Relaxed structures from a DFT study of the aqueous cleavage of the Si-H bond of SiH(GeH3)(OH)-H (a cluster model of SiGe) by HF; 3 further explicit waters

They can include metastable forms and fragments. Learned potentials proposed many of the starting structures.

The reactants' complex (1 F, 1 Ge, 13 H, 4 O and 1 Si atoms, singlet), relaxed in B3LYP-D4 in a continuum of water:
20
pbc="F F F"
O -1.381 -0.928 -0.646
Si -1.431 0.402 -1.646
Ge 0.09 2.106 -0.928
H -2.81 0.96 -1.698
F 0.933 -0.002 2.721
O 2.327 -0.584 0.855
O 0.939 -2.389 -0.517
O -1.645 -0.475 1.961
H -1.514 -0.763 0.333
H -1.069 -0.093 -2.996
H -0.127 2.448 0.56
H -0.111 3.397 -1.75
H 1.559 1.663 -1.103
H 1.535 -0.241 1.914
H 2.436 0.19 0.278
H 1.845 -1.266 0.298
H 1.268 -2.56 -1.413
H 0.076 -1.924 -0.641
H -2.176 0.316 2.137
H -0.743 -0.255 2.284

The products' complex (1 F, 1 Ge, 13 H, 4 O and 1 Si atoms, singlet), relaxed in B3LYP-D4 in a continuum of water:
20
pbc="F F F"
O -1.729 0.055 0.49
Si -1.502 0.99 -0.836
Ge 0.762 1.722 -1.061
H 0.04 -2.09 -2.807
F -2.428 2.33 -0.69
O 1.716 -1.032 1.609
O -0.332 -2.44 0.391
O -0.24 0.605 2.592
H 2.183 -0.552 0.907
H -2.066 0.252 -1.986
H 1.707 0.508 -1.14
H 0.935 2.567 -2.339
H 1.157 2.577 0.158
H -0.943 -1.674 0.376
H 1.062 -1.597 1.13
H -1.22 0.301 1.325
H 0.435 -1.527 -2.477
H -0.138 -2.611 -0.544
H 0.045 1.531 2.597
H 0.557 0.087 2.307

An intermediate (1 F, 1 Ge, 13 H, 4 O and 1 Si atoms, singlet), relaxed in B3LYP-D4 in a continuum of water:
20
pbc="F F F"
O -0.489 -1.394 -0.307
Si -1.881 -0.252 -1.59
Ge -0.726 1.706 -0.841
H -2.852 -0.88 -0.67
F -3.008 0.49 -2.623
O -0.276 -0.513 2.302
O 2.148 -1.08 -0.89
O 2.396 -0.019 1.628
H -0.489 -1.132 0.644
H -1.231 -1.105 -2.607
H -0.816 1.861 0.693
H -1.306 2.995 -1.468
H 0.775 1.651 -1.202
H 0.462 -1.321 -0.587
H -0.807 0.287 2.447
H -0.463 -1.088 3.061
H 2.218 -0.367 -1.543
H 2.333 -0.645 -0.02
H 2.545 0.939 1.64
H 1.468 -0.136 1.935

An intermediate (1 F, 1 Ge, 13 H, 4 O and 1 Si atoms, singlet), relaxed in B3LYP-D4 in a continuum of water:
20
pbc="F F F"
O 1.748 -0.186 -1.624
Si 0.124 0.605 -1.582
Ge -1.061 -1.414 -1.012
H 0.093 1.015 -3.011
F -1.499 1.492 -1.315
O 2.016 -0.785 0.939
O -1.633 1.546 1.332
O 0.435 0.51 2.364
H 1.816 -0.961 -2.202
H 0.67 1.552 -0.577
H -1.376 -1.518 0.502
H -0.271 -2.705 -1.361
H -2.432 -1.539 -1.727
H 0.943 1.245 2.748
H 1.837 -1.733 1.044
H 1.978 -0.606 -0.053
H -1.654 1.561 0.34
H -2.415 1.037 1.599
H -0.403 0.916 1.888
H 1.082 -0.034 1.709
